cubic HfO2 by DFT (r2SCAN) → Hf 5d PDOS per atom integrated over occupied states 1.6, barycentre of the filled part of the Hf 5d band referenced to the valence band edge E_v -3.99 eV, O 2p PDOS per atom integrated over occupied states 5.0, barycentre of the filled part of the O 2p band referenced to the valence band edge E_v -2.86 eV